Calculated properties

With HSE06 at r2SCAN's lattice, we obtain for the nitrogen–vacancy complex (N_O–v_O) in hafnium(IV) oxide (HfO2) in Pca21 (charge +3, at a 3-fold site of O, C1 symmetry) a bond length N-O (at the defect) of 1.492 Å.